With DFT-r2SCAN, we obtain for the Sc4CoCu3 (110) surface (space group #123) (t_film = 4.5 Å) (remark: doubtful) a surface energy γ of 1.43 J/m2.